Computed values

- Ta8B3P in P422: PET-MAD-S 1.6 (machine-learned potential) cell volume per atom 14.0 A^3/atom
- Sn3Si5Ge8 in P3m1, In substituting for Si (site 1 of 5), 1 in 15: r2SCAN a 4.061 Å, unit-cell parameter c 27.09 Å, average nearest-neighbor distance at the 4-coordinate dopant site 2.619 Å, relative change in volume per atom 0.957 %
- ZrSeTe in C2/m, #12: rev-vdW-DF2 cell volume per atom 27.9 A^3/atom
- (101) Ag₄SnSb surface in P4/mmm, #123, 13.6 Å thick: MS1 electron work function 4.30 eV
- VRh in P4/mmm, #123, Mo replacing vanadium, 1/16 substitution: PBEsol average DOS within approximately ±0.4 eV of the Fermi level 1.046 states/eV per atom
- Sr₂Ag₃Zn₄Sn in P-4m2, #115, neutral missing Sr atom, 30-atom simulation cell, with respect to the elemental phases: PBEsol (remark: doubtful: it relaxed to a cell whose proportions differ from the given one's by over 8%) formation enthalpy 3.02 eV
- TiMo₂Ge₆ in C222, #21: r2SCAN average DOS within approximately ±0.4 eV of the Fermi level 0.372 states/eV per atom
- RbAg2AuSe2 in C2/m: HSE06 G_Hill 5.58 GPa, aggregate Young's modulus Y (VRH) 14.16 GPa, alloy formation enthalpy from the P-3m1 parent compounds RbAg₃Se₂ and RbAu₃Se₂ -13.78 meV per atom, Voigt-Reuss-Hill Poisson ratio ν_VRH 0.268, polycrystalline P-wave velocity 1.789 km s⁻¹, speed of sound (shear waves, polycrystal) 1.008 km s⁻¹
- NaCoF3 in Pnma, (001) surface, 10.7 Å film: r2SCAN (remark: not the ground state) CBM depth below vacuum 3.40 eV
- (110) Cs₂SiH₆ surface in Fm-3m, #225, 8.9 Å thick: HSE06 E_surf 0.17 J/m2
- Sr₃In₂As₄ in C2/m, #12: r2SCAN formation energy per atom -1.02 eV atom⁻¹
- Cs₂Ga₂P₂O in C2/m, #12: r2SCAN avg. distance from P to its 3 NNs 2.432 Å
- Ag₃Cu₃P₂S₈ in P1, #1, Pb replacing Ag (site 3 of 3), 1/6 substitution: PBEsol total spin magnetic moment of the cell 1 μ_B, largest local spin magnetic moment μ_spin 0.167 μ_B
- (010) ordered Cd₀.₅Zn₀.₅S₀.₅Se₀.₅ surface in Pm, #6, 18.1 Å thick: r2SCAN ionization potential 5.98 eV
- CrPd3Au in C2/c, (001) surface, 9.0 Å film: HSE06 (remark: not the ground state; doubtful: it includes the strain energy of another functional's geometry) E_surf 1.12 J/m2
- platinum(II) sulfide in P4₂/m, #84, I replacing S, 1/16 substitution: r2SCAN substitution energy E_sub 2.45 eV
- Ta₃Al₂C in P4₁32, #213, Hf replacing Ta, 1/12 substitution: MS-B86bl theoretical E_LUMO − E_HOMO 0.000 eV
- La4Ge2As in I-42d, Bi substituting for As, 1 in 4: HSE06 average DOS within approximately ±0.4 eV of the Fermi level 0.628 states/eV per atom
- La₂Ni₃AgSi₄ in P-4m2, #115, neutral missing Si atom (site 2 of 3), periodic cell with 30 atoms: r2SCAN average DOS within approximately ±0.4 eV of the Fermi level 0.561 states/eV per atom
- Bi4Si3O12 in I-43d, Co substituting for Bi, 1 in 8: PBEsol total spin magnetic moment of the cell 4 μ_B, largest local spin magnetic moment μ_spin 2.722 μ_B
- α-PbO2-type germanium dioxide, Na replacing Ge, 1/16 substitution: HSE06 theoretical largest energy gap near the Fermi level 1.814 eV, theoretical E_LUMO − E_HOMO 1.489 eV, total spin magnetic moment of the cell 3 μ_B, largest local spin magnetic moment μ_spin 0.674 μ_B; vs lab value: undoped GeO2 (rutile, P42/mnm): band gap 4.68 eV
- (110) Mn₃Fe₄Co₂Ni surface in Pmmm, #47, 6.0 Å thick: MEAM (force field) E_surf 1.79 J/m2
- tetragonal zirconia: PBEsol theoretical largest energy gap near the Fermi level 3.978 eV, theoretical E_LUMO − E_HOMO 3.978 eV; vs lab value: band gap 5.8 eV (tetragonal)
- (001) K₂MgH₄ surface in I4/mmm, #139, 20.1 Å thick: HSE06 ionization potential 4.18 eV
- tantalum in Fd-3m, #227: PBEsol average DOS within approximately ±0.4 eV of the Fermi level 1.046 states/eV per atom
- ordered CdS₀.₆Se₀.₄ in C2, #5: HSE06 theoretical largest energy gap near the Fermi level 1.836 eV, theoretical E_LUMO − E_HOMO 1.836 eV
- (100) MnAu₂Ag surface in I-4m2, #119, 6.0 Å thick: TASK (remark: doubtful) DOS spin polarization near E_F -19.60 %
- NbIn in I4/mmm, #139, neutral antisite Nb on the In sublattice, Nb-rich case, periodic cell with 24 atoms: HSE06 (remark: doubtful: it includes the strain energy of another functional's geometry) formation enthalpy 0.89 eV
- Sr3Au3Al2 in P21/m, Ag substituting for Au (8-fold site), 1 in 12: PET-MAD-S 1.6 (machine-learned potential) substitution energy E_sub 1.03 eV
- Y2Rh2Zn in C2/c, (010) surface, 5.3 Å film: SG4 average DOS within approximately ±0.2 eV of the Fermi level 0.628 states/eV per atom
- Fe₇InC₂ in Fm-3m, #225: BEEF-vdW cell volume per atom 11.6 A^3/atom
- Co₄Al₃SiGe₄ in I-42m, #121: LDA (remark: doubtful: it includes the strain energy of another functional's geometry) alloy formation enthalpy from the P4/nmm parent compounds CoSiGe and CoAlGe -2.582 meV per atom